FeCo₈ (space group I4/mmm, tetragonal) (uniaxial [110] strain of +1%) was studied in GGA-PBEsol, where its a-axis lattice constant equals 7.407 Å, its unit-cell parameter c equals 3.460 Å, its calculated density equals 9.227 g/cm3, its mean nearest-neighbor separation equals 2.431 Å, its minimum first-shell distance around Co equals 2.416 Å and its maximum first-shell Co–neighbour separation r_max equals 2.503 Å.